Simulation summary

AuTaWTe5 (P2/m) | r²SCAN+rVV10 | volume: 27.3 Å³ per atom
monoclinic V<sub>2</sub>Au<sub>3</sub>P<sub>3</sub> (P2<sub>1</sub>/m) | r²SCAN+rVV10 | density: 10.75 g/cm³ | energy above competing phases: 97 meV/atom | cohesive energy: 4.39 eV/atom | states at Fermi level: 0.32 per eV per atom
orthorhombic vanadium monoxide (VO) (Cmcm), (110) surface | r2SCAN | surface energy: 1.72 J/m²
monoclinic Zn<sub>4</sub>SiN<sub>4</sub> (Pc) | r2SCAN | volume: 11.5 Å³ per atom
orthorhombic Nb<sub>3</sub>S<sub>4</sub> (Pnnm) | r²SCAN+rVV10 | bulk modulus: 123 GPa
triclinic CoSc<sub>2</sub>VN<sub>4</sub> (P-1) | HSE06 | largest atomic moment: 2.52 μB | magnetisation: 0.00 T | lead of parallel spins over the best other order: -20 meV per magnetic atom
Gd2SnO5 (P21/c) | r²SCAN+rVV10 (remark: the magnetic order is undecided) | magnetic moment: 0.00 μB per atom
rhombohedral Zn<sub>5</sub>FeScO<sub>8</sub> (R3m) | r²SCAN+U | gain of a spin spiral over the lowest collinear order: 14.4 meV per magnetic atom | twist of the spin spiral: 368 ° per nm | period of the spin spiral: 10 Å | angle from collinear of the spiral's nearest spins that turn: 60 °
Cu3In3Ga2P2S6 (I-42m) | HSE06 | calculated band gap: 1.60 eV
orthorhombic calcium fluoride (CaF<sub>2</sub>) (Fddd) | an optimally tuned hybrid (PBE-based) | calculated excess of the least direct gap over the band gap, by the optimally tuned hybrid: 0.00 eV | tuned share of exact exchange at short range: 44.0 % | spread of the Wannier function that it's tuned on: 0.63 Å²
CdPo (P42/mnm), (301) surface | r2SCAN | surface energy: 0.16 J/m²
orthorhombic LaAsS (Pnma) | G₀W₀@r²SCAN (with r²SCAN's spin-orbit coupling added) | calculated least direct gap by G0W0 with spin-orbit coupling: 0.73 eV | calculated excess of the least direct gap over the band gap by G0W0 with spin-orbit coupling: 0.04 eV